First-principles data

- monoclinic ZrO2 (P21/c), La on Zr's site next to interstitial H, charge +1, spin 1/2, about C1 symmetry, nucleus: Zr with 7 O at 2.03 to 2.32 Å, 3.95 Å from the atom with the most spin: PBEsol on HSE06 geometries (remark: a lower, rearranged state exists; the isotropic part is numerically unsure by about 3 MHz; the isotropic part lacks core polarization) isotropic hyperfine parameter a for zirconium-91 -3.95 MHz